First-principles data

With PBEsol, we obtain for S substituting for F in KFeFCl2 (P4/mmm) (1 in 6) a theoretical gap between filled and empty levels of 0.000 eV.